Mn (elemental manganese) in Fm-3m | DFT-PBE | bulk modulus K: 282 GPa; vs expt.: Mn (I-43m): bulk modulus = 123.56 GPa (298 K)
Nb2WVO8 in C2/m | MACE-MPA-0 (machine-learned potential) (remark: not the ground state; doubtful: it relaxed to a cell whose proportions differ from the given one's by over 8%) | bulk modulus K: 151 GPa
NbSiC2 in R3m | PET-OMAD-S (machine-learned potential) | bulk modulus K: 196 GPa
PdAs2 (palladium diarsenide) in C2/c | PET-OMat-S (machine-learned potential) | bulk modulus K: 75 GPa
Al4P3As in Amm2 | GFN1-xTB (tight binding) | bulk modulus K: 69 GPa
Mg4ZnO5 in I4/mmm | rigid-ion Morse (force field) | bulk modulus K: 172 GPa
RbMgScN2 in P-4m2 | MACE-MPA-0 (machine-learned potential) | bulk modulus K: 47 GPa
Hf3CN in R-3 | PET-OMat-S (machine-learned potential) | bulk modulus K: 193 GPa
GaSiGe2 in P1, P1 order with 62% unlike pairs | MACE-MPA-0 (machine-learned potential) | bulk modulus K: 56 GPa
KMgBi in P4/nmm | PBEsol+SOC | bulk modulus K: 20 GPa
PtIrSi in F-43m | SevenNet-l3i5 (machine-learned potential) | bulk modulus K: 233 GPa
CuIn2Sn2 in C2/c | SevenNet-l3i5 (machine-learned potential) | bulk modulus K: 49 GPa
Fe2PtNi in Pmmm | PET-OMat-S (machine-learned potential) | bulk modulus K: 177 GPa
TaSi3CGe3 in Cm | GFN1-xTB (tight binding) | bulk modulus K: 84 GPa
Mo in Im-3m | DFT-PBEsol | bulk modulus K: 280 GPa; vs expt.: bulk modulus = 261 GPa (293 K)
AgCuCr2O4 in C2/m | SevenNet-l3i5+D3(BJ) (machine-learned potential) | bulk modulus K: 139 GPa
HfCr5CN5 in P3m1 | MACE-MPA-0 (machine-learned potential) | bulk modulus K: 252 GPa
TiSiN2O in Cc | SevenNet-0+D3(BJ) (machine-learned potential) | bulk modulus K: 86 GPa
L12 Ag3Au | PET-OMat-S (machine-learned potential) | bulk modulus K: 97 GPa
HfTaNbC3 in I4mm | SevenNet-l3i5 (machine-learned potential) | bulk modulus K: 279 GPa
TiMo in Cmmm | MACE-MPA-0 (machine-learned potential) | bulk modulus K: 180 GPa
Sn3Ge5 in P-43m | DFT-PBEsol | bulk modulus K: 56 GPa
Hg2SSe in Cm | PET-OMAD-S (machine-learned potential) | bulk modulus K: 53 GPa
B2 ScAl in Pm-3m | DFT-PBE | bulk modulus K: 76 GPa
gamma-molybdenum monocarbide in P-6m2 | DFT-r2SCAN | bulk modulus K: 364 GPa
MnNi2Ge in Fm-3m, on the lattice of MnNi2Sb | MACE-MPA-0 (machine-learned potential) | bulk modulus K: 74 GPa
In2PAs in F-43m | GFN1-xTB (tight binding) | bulk modulus K: 60 GPa
Sc4InN5 in R-3m | PET-OMAD-S (machine-learned potential) | bulk modulus K: 197 GPa
TaNbP2 in P-6m2 | PET-OMat-S (machine-learned potential) | bulk modulus K: 191 GPa
Mg3Zn2O5 in R-3m | DFT-PBEsol | bulk modulus K: 168 GPa
Ga3SbAs2 in Imm2 | PET-MAD-S 1.6 (machine-learned potential) | bulk modulus K: 58 GPa
Y3AlN4 in P3m1 | PET-OMAD-S (machine-learned potential) | bulk modulus K: 107 GPa